At the CCSD(T)//ωB97X-D3(BJ) level, the gas-phase dissociative electron attachment e⁻ + NEtMe2 → (CH3)2NCHCH3 + H⁻ (parent molecule: ethyldimethylamine) (remark: not checked against measurements) shows a minimum energy thermochemically required for the reaction at 0 K of 3.18 eV.
At the HSE06 level, Os on the Si site in beta-silicon nitride (P63/m) (net spin 2 μB at charge +2 and 1 μB at charge +1) (remark: the spin is unsure; such barriers missed their lab check, and real ones can be far lower) shows a classical barrier to hole trapping by the defect in charge state +1, from configuration-coordinate curves of 0.06 eV and a Marcus barrier height for hole trapping at the defect with charge +1 of 0.06 eV.
At the HSE06+D3(BJ)//r2SCAN+rVV10 level, Ru_2 on clean Si(100)-p(2×2) with buckled dimers (lowest form found, including any reaction with the surface) (remark: the same calculation in r2SCAN+rVV10 missed its lab check; it reacts with the surface, and a lower structure may well be missing; the program warned about an electronic state) shows a per-atom dissociation energy of the supported cluster into isolated adatoms of 0.71 eV and a mean adsorption energy per atom relative to free atoms (positive = exothermic) of 4.97 eV.
According to LDA, HfO2:Sc (Pca2₁, 6.25% cation-site substitution, 1.56% of O sites vacant for charge balance) ((001) film at +3% biaxial strain, one quasi-random Hf30Sc2O63 cell, single domain, axis 1 the long one and 3 along the polarization as counted from fluorite) (remark: not checked against measurements) has a stiffness coefficient C11 of 247 GPa, a stiffness coefficient C22 of 359 GPa, a stiffness coefficient C33 of 344 GPa, a stiffness coefficient C23 of 107 GPa, a stiffness coefficient C13 of 75 GPa and a stiffness coefficient C12 of 67 GPa.
At the PBEsol level, ZrO2:Si (polar orthorhombic, Pca2_1) with Si on 6.25% of cation sites and 3.12% of O sites vacant, the vacancies uncompensated (stress-free, one quasi-random Zr30Si2O62 cell, uniform polarization reversal with oxygen crossing the cation planes, through Pbcm) (remark: the same calculation in r2SCAN+rVV10 missed its lab check; real films switch at far lower fields) shows an intrinsic coercive field from max. dE/dP along the path, forward switching of 17.7 MV/cm and a backward-switching intrinsic E_c, from the steepest gradient of the energy–polarization path of 17.2 MV/cm.
At the LAK ΔSCF on r2SCAN geometries level, a Zn atom (with a share of the trapped electrons; neighbours O at 1.95, 1.98 and 2.37 Å; nearest metal Zn at 2.41 Å; 2.38 Å from the defect) at interstitial H (charge -1; as a hydroxyl; nearest metals Zn at 2.4 Å, Zn at 2.4 Å, Zn at 2.6 Å, Zn at 2.6 Å and Zn at 2.7 Å) in Ga-Zn-O in the amorphous phase (Ga:Zn at. ratio 1:5) (remark: not checked against measurements; a learned potential made the glass; metals trap two of the electrons, and in HSE06 such forms are almost never as stable as charge +1; includes a lasting rearrangement of the glass; without the cell's charged background, about 0.2 eV higher per unit of positive charge) shows a ΔE_B(Zn 2p) with respect to the pristine-film Zn average of -0.13 eV.
According to rev-vdW-DF2//r2SCAN+rVV10, the reaction O-[C3H9Si]* + MoOF4 → O-MoOF3* + [C3H9Si]F at a full inhibitor layer of (dimethylamino)trimethylsilane (bound by SiMe3(NMe2) + H* → SiC3H9* + C2H7N; 2.8 per nm²), less one molecule per cell, on a-SiO2 with a surface OH coverage of 4.1 per nm² (1.45 nm² cell) (remark: not checked against measurements; one patch of a glass that a learned potential made; the slab has a lower form) has a ΔE‡ relative to the separated reactants of 1.04 eV, an activation barrier from the adsorbed state of 1.67 eV, a final-state energy with products adsorbed, relative to reactants at infinite separation of -0.53 eV and a ΔE_r for non-interacting reactants going to non-interacting products of -0.30 eV.
According to PW6B95-D3(BJ)//ωB97X-D3(BJ), the gas-phase reaction Si(CH3)3(NHSi(CH3)3) + Si(OH)3(Si(OH)3) → Si(CH3)3(Si(OH)3) + Si(CH3)3(NHSi(OH)3) (second reactant: a molecular model of an oxygen vacancy, which is an Si-Si bond; surface modeled: silica) (remark: not checked against measurements) has a 298 K reaction enthalpy of -17.0 kJ/mol.
According to optB88-vdW on rev-vdW-DF2 geometries, an ordered monolayer of the thiol C2H6S (R-SH → RS* + ½ H2, R = ethyl) on clean Ni(111) single-crystal surface (3.85 molecules per nm², 1 per cell) (remark: this kind of calculation missed its lab check; such changes were mostly too negative; noisy by about 0.05 eV) has a work function shift ΔΦ on coating of -1.91 eV.
According to r2SCAN with HSE06 band edges, B on the O site in α-alumina (R-3c) (with the pure elements as reservoirs) (remark: not checked against measurements) has a defect formation enthalpy with the Fermi energy at midgap of 10.68 eV and an equilibrium charge state for a mid-gap Fermi level of 2 e.
According to optB88-vdW//rev-vdW-DF2, the (110) facet of RhAl, Al/Rh-terminated, with adsorbed AlCl (1.01 nm² cell) (remark: not checked against measurements) has an average chemisorption or physisorption energy per adsorbate at 7.9 per nm², negative if bound of -2.74 eV and an average chemisorption or physisorption energy per adsorbate at 8.9 per nm², negative if bound of -2.60 eV.
According to r2SCAN, a Ga atom (bonded to 4 O; 3.25 Å from the defect) at an O vacancy holding one H (charge -1; as H on metal; the missing O was bonded to 2 Ga and 1 Zn; nearest metals Ga at 1.2 Å, Ga at 1.8 Å, Zn at 2.5 Å, Ga at 3.3 Å and Ga at 3.3 Å) in Ga-Zn-O in the amorphous phase (Ga:Zn at. ratio 5:1) (remark: not checked against measurements; a learned potential made the glass; metals trap two of the electrons, and in HSE06 such forms are almost never as stable as charge +1; without the cell's charged background, about 0.2 eV higher per unit of positive charge; with the core hole its sign may differ) has an initial-state ΔBE(Ga 1s) vs. the Ga mean in the defect-free film of -0.08 eV and a ΔE_B(Ga 1s, initial state) with respect to the same site in the defect-free cell of -0.21 eV.
According to PBEsol on r2SCAN geometries, an extra Zr atom in amorphous Ta4N5 (relaxed from the largest voids, mean over sites) (remark: the same calculation in r2SCAN missed its lab check; a learned potential made the glass; other atoms move most in some hops; the glass settled further at some sites; some hops end in hardly any well; single hops understate the barrier to diffusion) has a lowest single-hop migration barrier of 1.96 eV and an E_sol at the saddle point of the easiest hop, referenced to bulk Zr of 0.20 eV.
At the HISS + transition-state theory with a kT/h prefactor level, a Si dangling bond (backed by two Si and one O) near the interface of HfO2/SiO2 on Si(001) (0.5 Å into the Si from interface 4, the lower (001) face of Si against SiO2, total charge 0, reaction: Si-F → bare Si + F in a nearby bond) (remark: one path at one site in one model; the bonds that change differ from those named; not checked against measurements) shows a log10 of the forward rate per second (at 125 °C) of -24.5, a log10 of the forward rate per second (at 400 °C) of -9.0, a log10 of the reverse rate per second (at 125 °C) of 2.8 and a log10 of the reverse rate per second (at 400 °C) of 7.2.
According to r2SCAN, an O atom (bonded to 1 In and 4 Zn; 2.63 Å from the defect) at interstitial H (charge -1; as H on metal; nearest metals Zn at 1.6 Å, Zn at 1.7 Å, Zn at 2.7 Å, Zn at 2.8 Å and In at 2.8 Å) in amorphous In-Zn oxide (In:Zn = 1:5) (remark: not checked against measurements; a learned potential made the glass; usually not the lowest form at this charge; without the cell's charged background, about 0.2 eV higher per unit of positive charge; with the core hole its sign may differ) has an initial-state ΔBE(O 1s) vs. the O mean in the defect-free film of 0.18 eV and a ΔE_B(O 1s, initial state) with respect to the same site in the defect-free cell of -0.28 eV.
At the PBEsol + dilute-defect thermodynamics with r2SCAN vibrations level, a Ni monovacancy in Al3Ni2 (P-3m1) (remark: the same calculation in r2SCAN missed its lab check on diffusion in compounds) shows a base-10 logarithm of the equilibrium number of defects per lattice site at 400 °C in the stoichiometric compound of -5.6, a log10 of the equilibrium defect concentration per lattice site at 400 °C with 0.2 at.% excess Al of -4.6 and a log10 of the equilibrium defect concentration per lattice site at 400 °C with 0.2 at.% excess Ni of -7.0.
At the ωB97M-V//PBE0-D3(BJ) level, the gas-phase reaction IrCp(CO)(SMe2) → IrCp(CO) + Me2S (remark: not checked against measurements; a ground state's spin is unsure) shows a bond dissociation enthalpy (BDE) at 298 K of 202.6 kJ/mol, a ΔG_r at 298 K and 1 bar of 145 kJ/mol, a ΔG_r at 500 K and 1 bar of 105 kJ/mol and a ΔG_r at 700 K and 1 bar of 66 kJ/mol.
According to transition-state theory on r2SCAN+rVV10, the reaction MoCl5 → MoCl4* + Cl* at a full inhibitor layer of HCOOH (bound by HCOOH → CHO2* + ½ H2; 7.2 per nm²) on clean (110) facet of Mo (1.54 nm² cell, gas at 10 Pa) (remark: not checked against measurements; each molecule is taken to wait as the bound ion; the adsorbed precursor is ionized, so this holds only at about one per cell; the inhibitors move aside, over an unknown barrier; the product can fall back, so it assumes a further step that takes 1 s; with estimated vibrations) has a log10 of the site-normalized net reaction rate in s⁻¹ at 250 °C, with competing channels neglected of -19.2, a log10 of the site-normalized net reaction rate in s⁻¹ at 400 °C, with competing channels neglected of -15.7 and a log10 of the site-normalized net reaction rate in s⁻¹ at 550 °C, with competing channels neglected of -15.3.
According to LDA, La-doped t-Hf0.5Zr0.5O2 (P42/nmc) with 6.25% cation substitution, 1.56% charge-compensating and 1.56% uncompensated O vacancies per O site (stress-free, one quasi-random Hf15Zr15La2O62 cell) (remark: not checked against measurements; the tetragonal cell is distorted, and is tetragonal only on average) has a smallest pseudocubic lattice constant of 5.057 Å, an intermediate axis length of the pseudocubic unit cell of 5.062 Å and a longest edge of the pseudocubic cell of 5.122 Å.
At the transition-state theory with Eckart tunneling on ωB97M-V//ωB97X-D3(BJ) level, the gas-phase protolysis PtCl2(CO)2 + CH3OH → Pt(CH3O)Cl(CO)2 + HCl (remark: this method missed its lab check on rates; one step's saddle wasn't found in DFT) shows a log10 rate constant (cm3 molecule-1 s-1, 100 °C, high-P limit) of -27.0, a log10 rate constant (cm3 molecule-1 s-1, 200 °C, high-P limit) of -24.3, a log10 rate constant (cm3 molecule-1 s-1, 300 °C, high-P limit) of -22.5 and a log10 rate constant (cm3 molecule-1 s-1, 400 °C, high-P limit) of -21.3.
At the B2GP-PLYP-D3(BJ)//ωB97X-D3(BJ) level, the gas-phase dissociative electron attachment e⁻ + PbMe → Pb⁻ + CH3 (remark: not checked against measurements) shows a minimum energy thermochemically required for the reaction at 0 K of 1.14 eV.
According to r2SCAN+rVV10, the reaction Si-N + HF → Si-F + H-N of one molecule with one Si-N bond in amorphous hydrogenated silicon carbonitride (a-SiCN:H) containing 21 at.% hydrogen (Si46N32C26H28 model) (at one 1.73 Å bond picked as typical, with the attacked Si bonded to 2 N and 2 C, and the leaving N to 3 Si at angles of 121° and 122° to the bond, with the molecule beside it, before it reacts) (remark: the glass is a bond-switching model) has a distance of the departing nitrogen atom from the attacked silicon atom of 1.73 Å, a distance between the attacked Si and the F of the molecule of 4.72 Å, a distance between the F of the molecule and the transferred H of 1.07 Å and a N(leaving)–H(transferred) distance of 5.62 Å.
At the optB88-vdW//rev-vdW-DF2 level, the reaction CoO(iPr-amd)* → Co(iPr-amd)* + O* on Co(0001) (iPr-amd: N,N'-diisopropylacetamidinate) (remark: the same calculation in rev-vdW-DF2 missed its lab check; the saddle has no imaginary mode on a rigid slab; the barrier may be far too high, as the path may not begin at the reactant's lowest pose) shows an activation energy from the adsorbed reactant of 0.95 eV.
At the ωB97M-V//ωB97X-D3(BJ) level, the gas-phase dissociative ionization e⁻ + YH2(NH2) → YH(NH2) + H⁺ + 2 e⁻ (remark: not checked against measurements) shows a minimum energy thermochemically required for the reaction at 0 K of 16.60 eV.
According to r2SCAN + transition-state theory with a kT/h prefactor, a Si_3≡C• defect near the interface of SiO2 on the polar faces of 4H-SiC (0.8 Å into the 4H-SiC from interface 2, the C face, (000-1), of 4H-SiC against SiO2, total charge 0, reaction: C-H → bare C + H on a nearby anion) (remark: one path at one site in one model; the same calculation in HSE06 missed its lab check) has a lg(k_f/s⁻¹), ZPE-corrected, at 125 °C of -19.1 and a lg(k_f/s⁻¹), ZPE-corrected, at 400 °C of -5.8.
At the transition-state theory on HSE06-D3(BJ)//r2SCAN+rVV10 level, the reaction SiCl4 → SiCl3* + Cl* on a-Si2N2O with mixed termination (1.7 NH2 + 3.4 OH + 3.4 NH per nm²) (1.18 nm² cell, gas at 10 Pa) (remark: r2SCAN+rVV10 missed its lab check on sticking probabilities; its edge-sharing tetrahedra may be unusually reactive; one patch of a glass that a learned potential made; the slab has a lower form; with estimated vibrations) shows a log10 of the rate constant from the adsorbed state in s⁻¹ at 250 °C of 5.1.
At the r2SCAN+rVV10 level, the reaction Ru(cymene)(chd) → C16H21Ru* + H* (by C-H scission; Ru(cymene)(chd) = (1,3-cyclohexadiene)(p-cymene)ruthenium) at a full inhibitor layer of bis(dimethylamino)dimethylsilane (bound by SiMe2(NMe2)2 → SiC6H17N2* + ½ H2; 1.9 per nm²), less one molecule per cell, on clean (0001) facet of Ru (1.57 nm² cell) shows a reacting C–H bond distance at the saddle point of 1.49 Å, a reacting H–Ru bond distance at the saddle point of 1.72 Å and a reacting C–Ru bond distance at the saddle point of 2.15 Å.
According to r2SCAN, interstitial F in a stack of amorphous HfO2 between TiN(001) electrodes (1.7 Å from the electrode's outer plane at interface 1, 8.6×10¹³ per cm²) (remark: one site in one model; includes a wider rearrangement of the stack; only its sign was checked against measurements) has a change in n-type Schottky barrier height, ΔSBH_n (positive with rising EWF) of 0.24 eV.
At the PBEsol ΔSCF on HSE06 geometries level, a Ga atom (bonded to 4 O at 1.82 to 1.87 Å; 2.3 Å from the defect's centre; 3.5 Å into the amorphous InGaZnO4 from the interface) at interstitial H (charge +1; 5.0 Å into the amorphous InGaZnO4 from the interface) in a stack of amorphous SiO2 on amorphous InGaZnO4 (model 2) (remark: atoms' shifts narrowly missed their lab check; one small model of the interface; includes a wider rearrangement of the stack) shows a Ga 2p core-level shift relative to the same atom in the defect-free structure of 0.42 eV, a Ga 2p initial-state shift referenced to the same atom without the defect of 0.40 eV and a Ga 2p ΔBE, final-state part (with defect minus without, same atom) of 0.02 eV.
At the r2SCAN level, an O atom (bonded to 1 Ga and 2 Zn; 1.82 Å from the defect) at an O vacancy holding two H (charge +2; as one H on metal and a hydroxyl; the missing O was bonded to 1 Ga and 3 Zn; nearest metals Ga at 1.7 Å, Zn at 2.0 Å, Zn at 2.1 Å, Zn at 2.4 Å and Ga at 3.3 Å) in amorphous 1:3:6 indium-gallium-zinc oxide (remark: not checked against measurements; a learned potential made the glass; includes a lasting rearrangement of the glass; without the cell's charged background, about 0.2 eV higher per unit of positive charge; with the core hole its sign may differ) shows an initial-state ΔBE(O 1s) vs. the O mean in the defect-free film of 0.33 eV and a ΔE_B(O 1s, initial state) with respect to the same site in the defect-free cell of 0.60 eV.
At the rev-vdW-DF2 level, SiH3I(ads) on TiSi2(111) (C54 phase, Si termination) with a precoverage of 15.4 Si/nm² (1.36 nm² cell) (remark: the layer is metastable) shows a length of the Si–H bond in the adsorbed state of 1.49 Å and a length of the Si–I bond in the adsorbed state of 2.47 Å.
According to DLPNO-CCSD(T)/CBS//B3LYP-D4 plus ωB97M-V/SMD solvation, the aqueous reaction H2O + H4O6Si4 (SMILES O1[SiH]2O[SiH]3O[SiH]1O[SiH](O2)O3) → H6O7Si4 (SMILES O[SiH]1O[SiH]2O[SiH](O)O[SiH](O1)O2) (undissociated molecules at 1 mol/L in pure water, no explicit solvent) (remark: checked against only a few measurements) has a Gibbs free energy of reaction at 25 °C of -54.7 kJ/mol.